DFT results

| Crystal | Symmetry | System | Method | Remark | Result | experimental value |
|---|---|---|---|---|---|---|
| Ir7Cd | Fm-3m, cubic | - | DFT-HSE06 | - | VRH shear modulus G 190.8 GPa; Hill Young's modulus EH 481.6 GPa; single-crystal elastic constant C11 531.6 GPa; single-crystal elastic constant C12 240.5 GPa; single-crystal elastic constant C44 228.7 GPa; Poisson's ratio (Voigt–Reuss–Hill average) 0.262 | - |
| RbNiO6I | P312, trigonal | - | TASK | doubtful | hole conductivity effective mass (directional harmonic mean) 4.385 mₑ | - |
| Mg2ZrMnN4 | P2/m, monoclinic | on the lattice of Mg2ZrTiN4 | AM05 | - | maximum site-projected spin moment 2.710 Bohr magnetons | - |
| NaHSe | Cc, monoclinic | - | PET-OMAD-S (machine-learned potential) | without LO-TO splitting | ω_max(Γ) 2257 cm⁻¹ | - |
| TiGeO4 | I41/amd | - | DFT-PBEsol | - | bulk modulus B 219 GPa | - |
| LaRuPb | P4/nmm, tetragonal | on the lattice of LaRuGe | optB88-vdW | - | electronic density of states near the Fermi level (within about 0.2 eV) 0.974 states/eV per atom | - |
| LiLuNiPb | F-43m, cubic | - | PBE0-1/3 | - | calculated minimum direct energy gap 1.492 eV | - |
| Mg3Zn4Te7 | Cm, monoclinic | on the lattice of Cd3Zn4Te7 | DFT-HSE06 | - | Debye temperature ΘD from the average sound velocity 210.7 K | - |
| Ag3InSb2 | Cmcm, orthorhombic | - | MS-B86bl | doubtful: it includes the strain energy of another functional's geometry | heat of formation 0.01 eV atom⁻¹ | - |
| CrPt2Al4 | R-3m | - | mBEEF | - | magnetic moment per atom 0.00 μ_B/atom | - |
| Tl3SbBr6 | Fm-3m | - | DFT-PBEsol | - | cell volume per atom 38.1 Å³ per atom | - |
| SrCoCuZn | R3m, rhombohedral | on the lattice of SrPdCuZn | DFT-r2SCAN | - | magnetic moment per atom 0.40 μ_B/atom | - |
| Sc3InSe3S3 | R3, rhombohedral | - | DFT-HSE06 | - | cell volume per atom 23.0 Å³ per atom | - |
| ZrTa2SiC4 | R3m, rhombohedral | - | RPA@r²SCAN | - | heat of formation -0.40 eV atom⁻¹ | - |
| Nd3FeAlS7 | P6_3, hexagonal | - | DFT-PBE | - | heat of formation -1.86 eV atom⁻¹ | - |
| SrPtO3 | Imma, orthorhombic | - | DFT-r2SCAN | - | cell volume per atom 12.6 Å³ per atom | - |
| SrAu4Bi4 | I4/m | - | DFT-r2SCAN | - | electronic density of states near the Fermi level (within about 0.2 eV) 0.337 states/eV per atom; VRH shear modulus G 10.87 GPa; Hill Young's modulus EH 30.23 GPa; single-crystal elastic constant C11 56.94 GPa; single-crystal elastic constant C12 30.16 GPa; single-crystal elastic constant C13 42.70 GPa | - |
| chalcopyrite CuGaS2 | - | - | PBE0-1/3 | - | calculated minimum direct energy gap 3.614 eV | band gap = 2.33 eV |
| Ti8MnWCo2 | C2/m, monoclinic | - | BEEF-vdW | - | calculated band gap 0.00 eV | - |
| SnNS3 | R-3 | -1.2% uniaxial strain along [11-20] | rev-vdW-DF2 | - | electronic density of states near the Fermi level (within about 0.2 eV) 0.247 states/eV per atom; elastic strain energy 0.148 meV per atom; tension-positive uniaxial stress -0.195 GPa | - |
| Hg2Zn6S7Se | P3m1 | - | DFT-PBEsol | - | heat of formation -0.61 eV atom⁻¹ | - |
| Pd2CuAl | P4/mmm | on the lattice of Pd2CuIn | r²SCAN+rVV10 | - | electronic density of states near the Fermi level (within about 0.2 eV) 0.209 states/eV per atom; average vF 5.810 10⁵ m/s | - |
| Sc4Ir3 | R-3m | - | DFT-PBEsol | - | electronic density of states near the Fermi level (within about 0.2 eV) 0.573 states/eV per atom; VRH shear modulus G 53.94 GPa; Hill Young's modulus EH 143.3 GPa; single-crystal elastic constant C11 212.8 GPa; single-crystal elastic constant C12 104.5 GPa; single-crystal elastic constant C13 107.4 GPa | - |
| Ca2MnS3 | P-3m1, trigonal | - | DFT-PBEsol | not the ground state | Debye temperature ΘD from the average sound velocity 428.4 K | - |
| Ti5In2N3 | R-3m, rhombohedral | - | DFT-r2SCAN | - | heat of formation -1.37 eV atom⁻¹ | - |
| LuAlB2O6 | R-3 | - | DFT-PBEsol | - | lowest optical phonon frequency at Γ (imaginary shown as negative) 136.6 cm⁻¹; strong optical absorption onset E_onset at 10 μm⁻¹ 6.292 eV; reflectivity at 589 nm 9.713 %; real part of the complex refractive index at 589 nm 1.905; extinction coefficient k at 589 nm 0.000; real part of the complex refractive index at 193 nm 2.545 | - |
| Mg2LuAu2Ga2 | R-3m, rhombohedral | on the lattice of Mg2ScAu2Ga2 | vdW-DF-cx | - | electronic density of states near the Fermi level (within about 0.2 eV) 0.354 states/eV per atom | - |
| zinc-blende BeSe | F-43m | -2% biaxial strain in the (111) plane | DFT-r2SCAN | - | hole conductivity effective mass (directional harmonic mean) 0.366 mₑ; elastic strain energy 8.916 meV per atom; mean in-plane normal stress in the tension-positive convention -4.213 GPa | - |
| Mg2AsN3 | Cmce, orthorhombic | on the lattice of Mg2PN3 | DFT-r2SCAN | - | average nearest-neighbour interatomic distance 1.821 Å; mean As-site bond distance (CN = 4) 1.744 Å | - |
| MoPO5 | C2/c | at 8 GPa | N12 | - | maximum site-projected spin moment 0.802 Bohr magnetons | - |
| SeO2Cl2 | Fdd2, orthorhombic | at 8 GPa | HSE06+D3 | - | calculated band gap 4.08 eV | - |
| Pt5Ni3 | P4/mmm | no spin | DFT-r2SCAN | - | electronic density of states near the Fermi level (within about 0.4 eV) 1.607 states/eV per atom | - |